DFT results

We ran HSE06+D3(BJ) on ordered Zr₀.₅Ti₀.₅Se₂ in C2 and found that its calculated direct gap E_g,dir is 0.543 eV.